Computed values

## barium gallium hydride BaGa2H2 (space group P-3m1), -1.5% strain applied along the [0001] axis
r²SCAN results
density of states within about 0.2 eV of the Fermi energy: 0.037 states/eV per atom
strain-induced change in total energy: 0.795 meV/atom
stress along the uniaxial loading direction (positive for tension): -0.846 GPa

## platinum palladium nickel silicide PtPd2NiSi4 (space group Pm), -2% biaxial strain parallel to (001)
LDA results
density of states within about 0.2 eV of the Fermi energy: 0.301 states/eV per atom
strain-induced change in total energy: 9.707 meV/atom
mean in-plane stress σ_∥ (positive = tensile): -5.290 GPa

## tin zinc selenide SnZn2Se3 (space group Immm)
LDA results
density of states within about 0.2 eV of the Fermi energy: 0.211 states/eV per atom

## hafnium cobalt carbide HfCo3C2 (space group P6/mmm)
revPBE results
density of states within about 0.2 eV of the Fermi energy: 0.687 states/eV per atom

## Pd2Ni2GeSi3 (space group Pm), -1.5% biaxial strain parallel to (001)
GGA-PBEsol results
density of states within about 0.2 eV of the Fermi energy: 0.350 states/eV per atom

## Y-Al compound YAl2 (space group Fd-3m)
GGA-PBEsol results
density of states within about 0.2 eV of the Fermi energy: 0.599 states/eV per atom

## CrPbSTe (space group R3m)
GGA-PBE results
remark: not the ground state
density of states within about 0.2 eV of the Fermi energy: 0.424 states/eV per atom
Fermi-surface average of v_F: 5.189 10⁵ m/s
spin polarization near E_F: 43.57 %
max. atomic spin moment m_s: 3.316 μB

## Mn2NCl (space group P3m1)
MS2 results
density of states within about 0.2 eV of the Fermi energy: 0.227 states/eV per atom
Fermi-surface average of v_F: 2.081 10⁵ m/s
spin polarization near E_F: -19.76 %
max. atomic spin moment m_s: 3.300 μB

## Ni-Cu-Al compound Ni2CuAl3 (space group Pm)
GGA-PBEsol results
density of states within about 0.2 eV of the Fermi energy: 0.420 states/eV per atom

## Zr5C3Si2 (space group C2/m), at p = 3 GPa
LDA results
density of states within about 0.2 eV of the Fermi energy: 0.281 states/eV per atom

## SnGe (space group I-4m2)
LDA results
density of states within about 0.2 eV of the Fermi energy: 0.413 states/eV per atom
Fermi-surface average of v_F: 12.86 10⁵ m/s

## HfZrCN (space group P4/mmm)
GGA-PBEsol results
density of states within about 0.2 eV of the Fermi energy: 0.234 states/eV per atom
Fermi-surface average of v_F: 8.521 10⁵ m/s
Hill-averaged shear modulus G_H: 193.6 GPa
Young's modulus E in the Hill approximation: 465.7 GPa
C11: 508.5 GPa
C12: 166.2 GPa

## gamma-TiCu, uniaxial [100] strain of +1.6%, laterally clamped
GGA-PBE results
density of states within about 0.2 eV of the Fermi energy: 0.633 states/eV per atom
Fermi-surface average of v_F: 3.702 10⁵ m/s
strain-induced change in total energy: 1.355 meV/atom
stress along the uniaxial loading direction (positive for tension): 2.772 GPa

## LiAg (space group R-3m)
GGA-PBE results
density of states within about 0.2 eV of the Fermi energy: 0.332 states/eV per atom
Fermi-surface average of v_F: 10.13 10⁵ m/s

## La2FeScO6 (space group P4/mmm)
r²SCAN results
density of states within about 0.2 eV of the Fermi energy: 0.187 states/eV per atom
spin polarization near E_F: 0.84 %

## PtPdNi2Si4 (space group Pm)
GGA-PBEsol results
density of states within about 0.2 eV of the Fermi energy: 0.241 states/eV per atom